Calculations on cadmium cyanamide in R$\bar{3}$m (pressure: 20 GPa) with GGA-PBEsol yield a relative volume variation of -14.63 %.
With PET-MAD-S 1.6+D3(BJ) (machine-learned potential), we obtain for rock-salt lithium fluoride a lattice thermal conductivity at room temperature, averaged over x, y and z of 17.87 W/mK and an isotopically pure lattice thermal conductivity κ$_{pure}$ at room temperature, averaged over x, y and z of 18.01 W/mK. Experimentally, LiF (Fm-3m) has a thermal conductivity of 11.3 W/(m K) (300 K).
Calculations on rock-salt BaS in Fm-3m (-1.5% biaxial strain in the (111) plane) with GGA-PBE yield a directionally averaged hole effective mass (harmonic mean) of 0.536 m0, an energy relative to the unstrained structure of 3.574 meV per atom and a ⟨σ$_∥$⟩ (tension positive) of -1.138 GPa.
With DFT-LDA, we obtain for quartz (silica) in P3$_1$21 an E$_f$ of -3.16 eV atom⁻¹. Experimentally, it has a formation enthalpy of -910.7 kJ/mol (alpha quartz, single crystal, 298.15 K).